Calculated properties

The (110) face of Ba2AuSb [Fm-3m] (14.3-Å-thick slab) was studied in optB86b-vdW, where its valence band maximum below the vacuum level equals 3.33 eV. The (11-20) face of CaZnSbH [R3m] (8.6-Å-thick slab) was studied in PBEsol, where its conduction band minimum below the vacuum level equals 3.17 eV. Ag2Al2SeS3 [C2] was studied in HSE06, where its density equals 4.173 g/cm³, its avg. NN distance rNN equals 2.352 Å, its lattice parameter along the a axis equals 11.95 Å, its cell parameter along the b axis equals 5.762 Å, its length of lattice vector c equals 5.844 Å and its β angle of the conventional unit cell equals 118.4 deg. Mg substituting for Ag in AgCu4Bi [F-43m] (1 in 4) was studied in r2SCAN+rVV10+SOC, where its ΔE_sub equals -0.68 eV.